Computed values

crystal; space group; theory; result
Ag2CrO4; Fddd; r²SCAN; "first-neighbor distance r(Cr–O) 1.66 Å; first-neighbor distance r(Ag–O) 2.20 Å"
Sc₂InC MAX phase; -; r²SCAN; "first-neighbor distance r(Sc–C) 2.29 Å; first-neighbor distance r(Sc–In) 3.24 Å"
trigonal AgRuF₆; P-31c, no. 163; r²SCAN; "first-neighbor distance r(Ru–F) 1.88 Å; first-neighbor distance r(Ag–F) 2.38 Å"
Pd4InAl3; R-3m; r²SCAN; "first-neighbor distance r(Pd–Al) 2.54 Å; first-neighbor distance r(Pd–In) 2.75 Å"
Ba3LuB9O18; P63/m; r²SCAN; "first-neighbor distance r(B–O) 1.32 Å; first-neighbor distance r(Lu–O) 2.22 Å; first-neighbor distance r(Ba–O) 2.71 Å"
triclinic PbMnGe₂Cl₈; P-1, no. 2; r2SCAN+U+rVV10; "first-neighbor distance r(Ge–Cl) 2.36 Å; first-neighbor distance r(Mn–Cl) 2.48 Å; first-neighbor distance r(Pb–Cl) 2.86 Å"
Fr2CrF5; P4/mmm; r2SCAN+U; "first-neighbor distance r(Cr–F) 1.90 Å; first-neighbor distance r(Fr–F) 3.16 Å"
monoclinic Ir₃Zn₂₂; C2/m, no. 12; r²SCAN; "smallest zinc–zinc separation d_min 2.49 Å; first-neighbor distance r(Ir–Zn) 2.52 Å"
AgCrS2; R3m; r²SCAN; "first-neighbor distance r(Cr–S) 2.39 Å; first-neighbor distance r(Ag–S) 2.41 Å"
hexagonal Zr₄GeC₃; P6₃/mmc, no. 194; r²SCAN; "first-neighbor distance r(Zr–C) 2.27 Å; first-neighbor distance r(Zr–Ge) 2.89 Å"
monoclinic Zn₄O(PO₄)₂; P2₁, no. 4; r²SCAN; "first-neighbor distance r(P–O) 1.51 Å; first-neighbor distance r(Zn–O) 1.87 Å"
orthorhombic NH₄PH₂Se₂; Cmme, no. 67; r2SCAN+rVV10; "first-neighbor distance r(N–H) 1.03 Å; first-neighbor distance r(H–P) 1.41 Å; first-neighbor distance r(P–Se) 2.16 Å"
hexagonal NbRuGe; P-62m, no. 189; r²SCAN; "first-neighbor distance r(Ru–Ge) 2.49 Å; first-neighbor distance r(Nb–Ge) 2.72 Å"
monoclinic Rb₂VCl₄F₂; C2/m, no. 12; r2SCAN+U+rVV10; "first-neighbor distance r(V–F) 1.78 Å; first-neighbor distance r(V–Cl) 2.35 Å; first-neighbor distance r(Rb–F) 3.09 Å"
tetragonal Cs₂Ga₃; I4/mmm, no. 139; r²SCAN; "smallest gallium–gallium separation d_min 2.57 Å; smallest cesium–cesium separation d_min 3.69 Å; first-neighbor distance r(Cs–Ga) 3.76 Å"
monoclinic Cs₃NaTi₂Cl₉; C2/m, no. 12; r2SCAN+U+rVV10; "first-neighbor distance r(Ti–Cl) 2.44 Å; first-neighbor distance r(Na–Cl) 2.71 Å; first-neighbor distance r(Cs–Cl) 3.56 Å"